DFT results

Mg2Au (space group Pnma), r2SCAN structure, axes b < a < c by LAK → resistivity–mean free path product for transport along a, constant-λ approximation 12.1 ×10⁻¹⁶ Ω m², product of bulk resistivity and electron mean free path for current along b, with constant mean free path 10.1 ×10⁻¹⁶ Ω m², ρ₀λ product along c (constant mean free path approximation) 10.3 ×10⁻¹⁶ Ω m², ρλ (constant λ, from direction-averaged σ) 10.8 ×10⁻¹⁶ Ω m²
TiGeSb (space group P4/nmm), r2SCAN structure by r²SCAN → resistivity–mean free path product for transport along a, constant-λ approximation 12.7 ×10⁻¹⁶ Ω m², ρ₀λ product along c (constant mean free path approximation) 48.4 ×10⁻¹⁶ Ω m², ρλ (constant λ, from direction-averaged σ) 16.8 ×10⁻¹⁶ Ω m²
C15 CaPd2 (space group Fd-3m), r2SCAN structure by HSE06 → product of bulk resistivity and electron mean free path, ρ₀λ, for constant mean free path 23.2 ×10⁻¹⁶ Ω m²
InLi2 (space group Cmcm), r2SCAN structure, axes c < a < b by r2SCAN + SOC → resistivity–mean free path product for transport along a, constant-λ approximation 16.2 ×10⁻¹⁶ Ω m², product of bulk resistivity and electron mean free path for current along b, with constant mean free path 23.4 ×10⁻¹⁶ Ω m², ρ₀λ product along c (constant mean free path approximation) 12.4 ×10⁻¹⁶ Ω m², ρλ (constant λ, from direction-averaged σ) 16.2 ×10⁻¹⁶ Ω m²
TaTe4 (tantalum tetratelluride) (space group P4/mcc), r2SCAN structure by r2SCAN + SOC (remark: without dispersion, so weakly bound layers or chains may lie too far apart) → resistivity–mean free path product for transport along a, constant-λ approximation 71.1 ×10⁻¹⁶ Ω m², ρ₀λ product along c (constant mean free path approximation) 23.7 ×10⁻¹⁶ Ω m², ρλ (constant λ, from direction-averaged σ) 42.7 ×10⁻¹⁶ Ω m²
Ni3La2 (space group Cmce), r2SCAN structure, axes a < c < b by r²SCAN → resistivity–mean free path product for transport along a, constant-λ approximation 15.8 ×10⁻¹⁶ Ω m², product of bulk resistivity and electron mean free path for current along b, with constant mean free path 17.6 ×10⁻¹⁶ Ω m², ρ₀λ product along c (constant mean free path approximation) 16.1 ×10⁻¹⁶ Ω m², ρλ (constant λ, from direction-averaged σ) 16.4 ×10⁻¹⁶ Ω m²
AlPt5P (space group P4/mmm), r2SCAN structure by HSE06 → resistivity–mean free path product for transport along a, constant-λ approximation 57.0 ×10⁻¹⁶ Ω m², ρ₀λ product along c (constant mean free path approximation) 33.9 ×10⁻¹⁶ Ω m², ρλ (constant λ, from direction-averaged σ) 46.4 ×10⁻¹⁶ Ω m²
Nb3Te (space group Pm-3n), r2SCAN structure by LAK → product of bulk resistivity and electron mean free path, ρ₀λ, for constant mean free path 13.3 ×10⁻¹⁶ Ω m²
CsTe2O6 (space group Fd-3m), r2SCAN structure by r2SCAN + SOC (remark: its Fermi surface is small, so slight doping could change this greatly) → product of bulk resistivity and electron mean free path, ρ₀λ, for constant mean free path 158 ×10⁻¹⁶ Ω m²
In2PtBa (space group Cmcm), r2SCAN structure, axes a < c < b by r2SCAN + SOC → resistivity–mean free path product for transport along a, constant-λ approximation 22.4 ×10⁻¹⁶ Ω m², product of bulk resistivity and electron mean free path for current along b, with constant mean free path 25.3 ×10⁻¹⁶ Ω m², ρ₀λ product along c (constant mean free path approximation) 21.7 ×10⁻¹⁶ Ω m², ρλ (constant λ, from direction-averaged σ) 23.0 ×10⁻¹⁶ Ω m²
LaPt4In (space group F-43m), r2SCAN structure by HSE06 → product of bulk resistivity and electron mean free path, ρ₀λ, for constant mean free path 20.4 ×10⁻¹⁶ Ω m²
Mo3TlTe3 (space group P63/m), r2SCAN structure by HSE06 (remark: without dispersion, so weakly bound layers or chains may lie too far apart; its Fermi surface is small, so slight doping could change this greatly; this method found a gap on its coarse mesh, which may be false) → resistivity–mean free path product for transport along a, constant-λ approximation 11000 ×10⁻¹⁶ Ω m², ρ₀λ product along c (constant mean free path approximation) 52.9 ×10⁻¹⁶ Ω m², ρλ (constant λ, from direction-averaged σ) 157 ×10⁻¹⁶ Ω m²
C15 Cr2Ta, r2SCAN structure by PBEsol → product of bulk resistivity and electron mean free path, ρ₀λ, for constant mean free path 10.1 ×10⁻¹⁶ Ω m²
rock-salt yttrium monosulfide, r2SCAN structure by LAK → product of bulk resistivity and electron mean free path, ρ₀λ, for constant mean free path 10.0 ×10⁻¹⁶ Ω m²
NiP3 (space group Im-3), r2SCAN structure by LAK → product of bulk resistivity and electron mean free path, ρ₀λ, for constant mean free path 21.9 ×10⁻¹⁶ Ω m²
Pb2Li7 (space group P-3m1), r2SCAN structure by r2SCAN + SOC → resistivity–mean free path product for transport along a, constant-λ approximation 23.5 ×10⁻¹⁶ Ω m², ρ₀λ product along c (constant mean free path approximation) 54.4 ×10⁻¹⁶ Ω m², ρλ (constant λ, from direction-averaged σ) 29.0 ×10⁻¹⁶ Ω m²
NiSbSe (space group P213), r2SCAN structure by r2SCAN + SOC → product of bulk resistivity and electron mean free path, ρ₀λ, for constant mean free path 22.8 ×10⁻¹⁶ Ω m²
PbTi2C MAX phase by TASK (remark: not checked against measurements) → resistivity–mean free path product for transport along a, constant-λ approximation 9.58 ×10⁻¹⁶ Ω m², ρ₀λ product along c (constant mean free path approximation) 37.1 ×10⁻¹⁶ Ω m², product of bulk resistivity and electron mean free path, averaged over current directions, with constant mean free path 12.7 ×10⁻¹⁶ Ω m²
L12 AgPt3 (space group Pm-3m), r2SCAN structure by LAK → product of bulk resistivity and electron mean free path, ρ₀λ, for constant mean free path 7.12 ×10⁻¹⁶ Ω m²
SnMg3 (space group P63/mmc), r2SCAN structure by r2SCAN + SOC → resistivity–mean free path product for transport along a, constant-λ approximation 12.7 ×10⁻¹⁶ Ω m², ρ₀λ product along c (constant mean free path approximation) 9.81 ×10⁻¹⁶ Ω m², ρλ (constant λ, from direction-averaged σ) 11.6 ×10⁻¹⁶ Ω m²
RhScSi2 (space group Pnma), r2SCAN structure, axes b < a < c by LAK → resistivity–mean free path product for transport along a, constant-λ approximation 40.5 ×10⁻¹⁶ Ω m², product of bulk resistivity and electron mean free path for current along b, with constant mean free path 22.3 ×10⁻¹⁶ Ω m², ρ₀λ product along c (constant mean free path approximation) 125 ×10⁻¹⁶ Ω m², ρλ (constant λ, from direction-averaged σ) 38.6 ×10⁻¹⁶ Ω m²
Mo6SnS8 (space group R-3), r2SCAN structure by HSE06 → resistivity–mean free path product for transport along a, constant-λ approximation 40.0 ×10⁻¹⁶ Ω m², ρ₀λ product along c (constant mean free path approximation) 29.1 ×10⁻¹⁶ Ω m², ρλ (constant λ, from direction-averaged σ) 35.6 ×10⁻¹⁶ Ω m²
NiAs-type SnCu (space group P63/mmc) by PBEsol (remark: not checked against measurements) → resistivity–mean free path product for transport along a, constant-λ approximation 8.52 ×10⁻¹⁶ Ω m², ρ₀λ product along c (constant mean free path approximation) 10.1 ×10⁻¹⁶ Ω m², product of bulk resistivity and electron mean free path, averaged over current directions, with constant mean free path 8.99 ×10⁻¹⁶ Ω m²
ZrBe2 (space group P6/mmm), r2SCAN structure by LAK (remark: the lattice has imaginary phonons at 295 K in one or more functionals) → resistivity–mean free path product for transport along a, constant-λ approximation 11.8 ×10⁻¹⁶ Ω m², ρ₀λ product along c (constant mean free path approximation) 7.00 ×10⁻¹⁶ Ω m², ρλ (constant λ, from direction-averaged σ) 9.61 ×10⁻¹⁶ Ω m²
Be17Ti2 (space group R-3m), r2SCAN structure by HSE06 → resistivity–mean free path product for transport along a, constant-λ approximation 17.5 ×10⁻¹⁶ Ω m², ρ₀λ product along c (constant mean free path approximation) 18.1 ×10⁻¹⁶ Ω m², ρλ (constant λ, from direction-averaged σ) 17.7 ×10⁻¹⁶ Ω m²
FeB-type zirconium monosilicide, r2SCAN structure, axes b < c < a by r²SCAN → resistivity–mean free path product for transport along a, constant-λ approximation 30.7 ×10⁻¹⁶ Ω m², product of bulk resistivity and electron mean free path for current along b, with constant mean free path 30.2 ×10⁻¹⁶ Ω m², ρ₀λ product along c (constant mean free path approximation) 31.9 ×10⁻¹⁶ Ω m², ρλ (constant λ, from direction-averaged σ) 30.9 ×10⁻¹⁶ Ω m²
In4Rh2Hf5 (space group Pbam), r2SCAN structure, axes c < a < b by HSE06 → resistivity–mean free path product for transport along a, constant-λ approximation 83.2 ×10⁻¹⁶ Ω m², product of bulk resistivity and electron mean free path for current along b, with constant mean free path 243 ×10⁻¹⁶ Ω m², ρ₀λ product along c (constant mean free path approximation) 15.1 ×10⁻¹⁶ Ω m², ρλ (constant λ, from direction-averaged σ) 36.4 ×10⁻¹⁶ Ω m²
CdAuSr (space group Pnma), r2SCAN structure, axes b < a < c by LAK → resistivity–mean free path product for transport along a, constant-λ approximation 22.0 ×10⁻¹⁶ Ω m², product of bulk resistivity and electron mean free path for current along b, with constant mean free path 14.8 ×10⁻¹⁶ Ω m², ρ₀λ product along c (constant mean free path approximation) 22.4 ×10⁻¹⁶ Ω m², ρλ (constant λ, from direction-averaged σ) 19.0 ×10⁻¹⁶ Ω m²
ZrSi2 (space group Cmcm) by PBEsol (remark: not checked against measurements) → resistivity–mean free path product for transport along a, constant-λ approximation 22.8 ×10⁻¹⁶ Ω m², product of bulk resistivity and electron mean free path for current along b, with constant mean free path 40.5 ×10⁻¹⁶ Ω m², ρ₀λ product along c (constant mean free path approximation) 18.7 ×10⁻¹⁶ Ω m², product of bulk resistivity and electron mean free path, averaged over current directions, with constant mean free path 24.6 ×10⁻¹⁶ Ω m²
ScPt2In (space group Fm-3m), r2SCAN structure by LAK (remark: the lattice has imaginary phonons at 295 K in one or more functionals) → product of bulk resistivity and electron mean free path, ρ₀λ, for constant mean free path 9.52 ×10⁻¹⁶ Ω m²
ReHfSi (space group P-62m), r2SCAN structure by HSE06 → resistivity–mean free path product for transport along a, constant-λ approximation 58.9 ×10⁻¹⁶ Ω m², ρ₀λ product along c (constant mean free path approximation) 20.2 ×10⁻¹⁶ Ω m², ρλ (constant λ, from direction-averaged σ) 35.9 ×10⁻¹⁶ Ω m²
BaNb4O6 (space group P4/mmm), r2SCAN structure by PBEsol → resistivity–mean free path product for transport along a, constant-λ approximation 19.8 ×10⁻¹⁶ Ω m², ρ₀λ product along c (constant mean free path approximation) 24.2 ×10⁻¹⁶ Ω m², ρλ (constant λ, from direction-averaged σ) 21.1 ×10⁻¹⁶ Ω m²